Calculated properties

Q: What does r²SCAN give for La3CuAg2 [Cmmm]?
A: The distance between the nearest lanthanum and copper atoms is 3.12 Å and the distance between the nearest lanthanum and silver atoms is 3.27 Å.

Task: estimate the r²SCAN result for Y2MnC4 [P-1].
Answer: C–C nearest-neighbor distance 1.36 Å, distance between the nearest manganese and carbon atoms 1.91 Å and distance between the nearest yttrium and carbon atoms 2.37 Å

Q: What does r²SCAN give for tetragonal CaCu8Zn4 [No. 139]?
A: The Cu–Cu nearest-neighbor distance is 2.44 Å, the Zn–Zn nearest-neighbor distance is 2.44 Å, the distance between the nearest copper and zinc atoms is 2.47 Å and the distance between the nearest calcium and copper atoms is 3.05 Å.

Q: What does r²SCAN give for Cu6Ge5 [C2/c]?
A: The distance between the nearest copper and germanium atoms is 2.44 Å and the Cu–Cu nearest-neighbor distance is 2.45 Å.

Task: estimate the r²SCAN result for trigonal NbCr3Ga2C2 [No. 156].
Answer: distance between the nearest chromium and carbon atoms 1.98 Å, distance between the nearest niobium and carbon atoms 2.21 Å and distance between the nearest chromium and gallium atoms 2.71 Å

Q: What does r²SCAN give for tetragonal CaPtSn3 [No. 107]?
A: The distance between the nearest platinum and tin atoms is 2.57 Å and the distance between the nearest calcium and tin atoms is 3.50 Å.

Task: estimate the r²SCAN result for orthorhombic BaAg2In5 [No. 71].
Answer: distance between the nearest silver and indium atoms 2.78 Å and distance between the nearest barium and silver atoms 3.62 Å

Task: estimate the r²SCAN result for orthorhombic Y5MgZn6 [No. 71].
Answer: distance between the nearest magnesium and zinc atoms 2.95 Å and distance between the nearest yttrium and zinc atoms 2.97 Å

Q: What does r²SCAN give for monoclinic Sc2Zn3In3 [No. 6]?
A: The Zn–Zn nearest-neighbor distance is 2.82 Å, the distance between the nearest scandium and zinc atoms is 2.86 Å and the distance between the nearest zinc and indium atoms is 2.93 Å.

Task: estimate the r2SCAN+rVV10 result for rhombohedral NaY2PaS6 [No. 146].
Answer: distance between the nearest protactinium and sulfur atoms 2.65 Å, distance between the nearest yttrium and sulfur atoms 2.69 Å and distance between the nearest sodium and sulfur atoms 2.79 Å

Q: What does r2SCAN+rVV10 give for orthorhombic C4H7InO5 [No. 63]?
A: The distance between the nearest hydrogen and oxygen atoms is 0.96 Å, the distance between the nearest hydrogen and carbon atoms is 1.09 Å, the distance between the nearest carbon and oxygen atoms is 1.26 Å and the distance between the nearest indium and oxygen atoms is 2.10 Å.

Task: estimate the r2SCAN+U result for K2Cu3P4O12F4 [P21/c].
Answer: distance between the nearest phosphorus and oxygen atoms 1.50 Å, distance between the nearest phosphorus and fluorine atoms 1.57 Å, distance between the nearest copper and oxygen atoms 1.92 Å and distance between the nearest potassium and fluorine atoms 2.70 Å

Q: What does r²SCAN give for monoclinic La3Ag3Ga [No. 12]?
A: The distance between the nearest silver and gallium atoms is 2.64 Å, the Ag–Ag nearest-neighbor distance is 2.85 Å and the distance between the nearest lanthanum and silver atoms is 3.17 Å.

Q: What does r2SCAN+rVV10 give for C9H10ClNO2 [P-1]?
A: The distance between the nearest hydrogen and chlorine atoms is 2.11 Å.

Task: estimate the r²SCAN result for monoclinic Na3Li2TcO6 [No. 12].
Answer: distance between the nearest technetium and oxygen atoms 1.88 Å, distance between the nearest lithium and oxygen atoms 2.12 Å and distance between the nearest sodium and oxygen atoms 2.26 Å

Task: estimate the r²SCAN result for ScIrSn [P-62m].
Answer: distance between the nearest iridium and tin atoms 2.70 Å and distance between the nearest scandium and iridium atoms 2.89 Å

Q: What does r2SCAN+rVV10 give for monoclinic RbAg2Br6 [No. 12]?
A: The Br–Br nearest-neighbor distance is 2.34 Å, the distance between the nearest silver and bromine atoms is 2.53 Å and the distance between the nearest rubidium and bromine atoms is 3.40 Å.

Q: What does r2SCAN+rVV10 give for orthorhombic Al3S3I [No. 62]?
A: The distance between the nearest aluminum and sulfur atoms is 2.27 Å and the distance between the nearest aluminum and iodine atoms is 2.47 Å.

Task: estimate the r²SCAN result for monoclinic Na2CrZr2S6 [No. 12].
Answer: distance between the nearest chromium and sulfur atoms 2.45 Å, distance between the nearest zirconium and sulfur atoms 2.58 Å and distance between the nearest sodium and sulfur atoms 2.83 Å

Q: What does r2SCAN+U+rVV10 give for triclinic NH4FeCl3 [No. 1]?
A: The distance between the nearest nitrogen and hydrogen atoms is 1.02 Å, the distance between the nearest hydrogen and chlorine atoms is 2.26 Å and the distance between the nearest iron and chlorine atoms is 2.42 Å.

Task: estimate the r2SCAN+rVV10 result for monoclinic C11H16Cl4 [No. 4].
Answer: distance between the nearest carbon and hydrogen atoms 1.09 Å, C–C nearest-neighbor distance 1.33 Å and distance between the nearest carbon and chlorine atoms 1.78 Å

Task: estimate the r²SCAN result for monoclinic HfPd2Au4 [No. 12].
Answer: Au–Au nearest-neighbor distance 2.82 Å, distance between the nearest hafnium and palladium atoms 2.82 Å and distance between the nearest palladium and gold atoms 2.84 Å

Q: What does r²SCAN give for rhombohedral CoPd2Cu [No. 160]?
A: The distance between the nearest cobalt and palladium atoms is 2.62 Å and the distance between the nearest palladium and copper atoms is 2.65 Å.

Task: estimate the r²SCAN result for monoclinic Y3In5S12 [No. 11].
Answer: distance between the nearest indium and sulfur atoms 2.46 Å and distance between the nearest yttrium and sulfur atoms 2.71 Å

Task: estimate the r²SCAN result for tetragonal SmFe4Al8 [No. 139].
Answer: Fe–Fe nearest-neighbor distance 2.50 Å, distance between the nearest iron and aluminum atoms 2.53 Å and distance between the nearest samarium and aluminum atoms 3.01 Å

Q: What does r2SCAN+rVV10 give for monoclinic C14H9NOS [No. 4]?
A: The distance between the nearest carbon and hydrogen atoms is 1.08 Å, the distance between the nearest carbon and nitrogen atoms is 1.16 Å, the distance between the nearest carbon and oxygen atoms is 1.21 Å, the C–C nearest-neighbor distance is 1.38 Å and the distance between the nearest carbon and sulfur atoms is 1.77 Å.

Q: What does r²SCAN give for monoclinic Ca2CeHfN4 [No. 10]?
A: The distance between the nearest hafnium and nitrogen atoms is 2.24 Å, the distance between the nearest cerium and nitrogen atoms is 2.37 Å and the distance between the nearest calcium and nitrogen atoms is 2.49 Å.

Q: What does r²SCAN give for Eu2H5 [I41/amd]?
A: The distance between the nearest europium and hydrogen atoms is 2.36 Å and the H–H nearest-neighbor distance is 2.47 Å.

Q: What does r²SCAN give for tetragonal NaAcTc2O8 [No. 82]?
A: The distance between the nearest technetium and oxygen atoms is 1.77 Å, the distance between the nearest actinium and oxygen atoms is 2.57 Å and the distance between the nearest sodium and oxygen atoms is 2.58 Å.

Task: estimate the r²SCAN result for cubic CrRh3 [No. 221].
Answer: distance between the nearest chromium and rhodium atoms 2.68 Å

Q: What does r²SCAN give for rhombohedral NaLi2MnH6 [No. 146]?
A: The distance between the nearest manganese and hydrogen atoms is 1.62 Å, the distance between the nearest lithium and hydrogen atoms is 1.91 Å and the distance between the nearest sodium and hydrogen atoms is 2.15 Å.

Q: What does r2SCAN+rVV10 give for hexagonal Y8PdS3 [No. 186]?
A: The distance between the nearest yttrium and sulfur atoms is 2.72 Å and the distance between the nearest yttrium and palladium atoms is 2.73 Å.